Computed values

According to DFT-HSE06, BiAuCa in Cmc2<sub>1</sub> (remark: doubtful: the average over energy may be far from the value at the Fermi level itself, and can even change the other way) has a DOS near E<sub>F</sub> (about ±0.4 eV) of 0.108 states/eV per atom.